{"compound": "SrZrO3/BaZrO3 superlattice (perovskite structure, (111) orientation)", "system": "3 and 1 cation planes in turn, stress-free, space group P21, pseudocubic axes a ≤ b ≤ c, single domain at 0 K and fixed strain", "method": "GGA-PBEsol", "remark": "not checked against measurements; the cell is polar, so this may be a frozen ferroelectric's response", "min. principal dielectric constant (static)": 35.8, "middle eigenvalue of ε_static": 41.9, "largest principal component of the total (electronic + ionic) static dielectric tensor": 43.0}
{"compound": "perovskite-phase BaTiO3 with Na occupying 2 of the Ba sites and Ta occupying 2 of the Ti sites in 8 formula units", "system": "one quasi-random cell, stress-free, space group Cm, pseudocubic axes a ≤ b ≤ c, single domain at 0 K and fixed strain", "method": "GGA-PBEsol", "remark": "the same calculation in r2SCAN+rVV10 missed its lab check; the cell is polar, so this may be a frozen ferroelectric's response", "min. principal dielectric constant (static)": 41.0, "middle eigenvalue of ε_static": 69.2, "largest principal component of the total (electronic + ionic) static dielectric tensor": 103}
{"compound": "rocksalt CaO with 8 Ca replaced by Zn in a supercell of 16 formula units", "system": "one quasi-random cell, stress-free, space group P1, pseudocubic axes a ≤ b ≤ c, single domain at 0 K and fixed strain", "method": "GGA-PBEsol", "remark": "the same calculation in r2SCAN+rVV10 missed its lab check", "min. principal dielectric constant (static)": 17.5, "middle eigenvalue of ε_static": 19.9, "largest principal component of the total (electronic + ionic) static dielectric tensor": 22.3}
{"compound": "perovskite-phase SrTiO3 with Ca occupying 4 of the Sr sites and Zr occupying 4 of the Ti sites in 8 formula units", "system": "one quasi-random cell, stress-free, space group P1, pseudocubic axes a ≤ b ≤ c, single domain at 0 K and fixed strain", "method": "r2SCAN+rVV10 with PBEsol's Born charges and ε∞", "remark": "this method missed its lab check; the perovskite cell's tilts and polarity may come from its cation order; the cell is polar, so this may be a frozen ferroelectric's response; omits the quantum motion that keeps real SrTiO3 non-polar", "min. principal dielectric constant (static)": 51.2, "middle eigenvalue of ε_static": 54.4, "largest principal component of the total (electronic + ionic) static dielectric tensor": 107}
{"compound": "a (111) superlattice of rock-salt MgO and ZnO", "system": "2 and 2 cation planes in turn, stress-free, space group R-3m, pseudocubic axes a ≤ b ≤ c, single domain at 0 K and fixed strain", "method": "r2SCAN+rVV10 with PBEsol's Born charges and ε∞", "remark": "not checked against measurements; r2SCAN+rVV10 misses the rise in permittivity seen in real (Be,Mg)O films", "min. principal dielectric constant (static)": 13.4, "middle eigenvalue of ε_static": 15.5, "largest principal component of the total (electronic + ionic) static dielectric tensor": 15.5}
{"compound": "perovskite-phase PbTiO3", "system": "(110) film at 0% biaxial strain, space group P1, pseudocubic axes a ≤ b, single domain at 0 K and fixed strain", "method": "r2SCAN+rVV10 with PBEsol's Born charges and ε∞", "remark": "this method missed its lab check; the cell is polar, so this may be a frozen ferroelectric's response", "min. principal dielectric constant (static)": 27.4, "middle eigenvalue of ε_static": 115, "largest principal component of the total (electronic + ionic) static dielectric tensor": 410}